DFT results

ordered Ba0.8Sr0.2Zn(1 1 0) surface [P4/mmm, no. 123], 5.6 Å thick by HSE12s → work function 2.45 eV
BaIr2BP [I4mm, no. 107], neutral phosphorus vacancy, periodic cell with 25 atoms by r²SCAN → mean outward shift of the defect site's first shell of neighbours 0.001 Å, largest shift of a host atom 0.088 Å
Ti2ZrNi4Si4 [Immm, no. 71] by HSE06 → elastic Debye temperature 613.8 K
La2RhAgBi4 [P-4m2], neutral La-on-Ag antisite, 32-atom cell by r²SCAN → density of states within about 0.4 eV of the Fermi level 0.576 states/eV per atom
LaRh2SbAs [P4/nmm, no. 129] by r²SCAN → volume 20.2 Å³ per atom
Ti2Ta4Nb [P-1], neutral Ta-on-Nb antisite, 35-atom cell by r²SCAN → mean outward shift of the defect site's first shell of neighbours 0.013 Å, largest shift of a host atom 0.026 Å
Mg2Pd5Ag4Au [Cm, no. 8] by PBEsol → formation energy -0.30 eV per atom
Y2NiF8(1 1 0) surface [C2/m, no. 12], 16.5 Å thick by r2SCAN+rVV10 → magnetic moment 0.18 μB per atom